rev-vdW-DF2 predicts that SiBrN(CH3)2* → N(CH3)2* + SiBr* on Si-terminated TaSi2(10-12) has a N-Si separation at the saddle point for the dissociating bond of 2.50 Å, a magnitude of the imaginary frequency at the transition state in the rigid-slab approximation of 100 cm^-1, a net adsorbate charge at the transition state from Bader analysis of -0.83 e and a change in forward activation energy on including zero-point energy of -0.04 eV.
rev-vdW-DF2 predicts that the CoSi2(111) surface reaction SiClN(C(CH3)(NCH(CH3)2))(CH(CH3)2) → iPr-amd + SiCl (Si termination, all species adsorbed) (iPr-amd: N,N'-diisopropylacetamidinate) has a N-Si separation at the saddle point for the dissociating bond of 2.87 Å, a magnitude of the imaginary frequency at the transition state in the rigid-slab approximation of 31 cm^-1, a net adsorbate charge at the transition state from Bader analysis of -0.51 e and a change in forward activation energy on including zero-point energy of -0.05 eV.